compound & system & theory & remark & core-level Ru 3d5/2 binding-energy shift (relative to the substrate's own line) [eV] & initial-state part of the Ru 3d5/2 shift (relative to the substrate's own line) [eV] & final-state (screening) part of the Ru 3d5/2 shift (relative to the substrate's own line) [eV] \\
\hline
clean RuAl(110) slab & surface Ru atom (bonded to H, 6 Al and 4 Ru, and to C of the adsorbate; level with the adsorbate-free surface's top heavy atom) beside reacted HfCp(NMe2)3 (split into C11H22HfN3 (on Al and Ru) and H (on Ru)), surface concentration Γ = 1.00 nm⁻² & r2SCAN ΔSCF on r2SCAN+rVV10 geometries & its lab check passed, but had no case like this; other products may be lower & -0.02 & 0.04 & -0.06 \\